Calculated properties

LaH2F [P6/mmm, hexagonal] by DFT-LDA (remark: doubtful; without LO-TO splitting) → ω_max(Γ) 1181 1/cm
hcp Ag, -0.5% uniaxial strain along [0001] by GGA-PBE (remark: without LO-TO splitting) → ω_max(Γ) 162 1/cm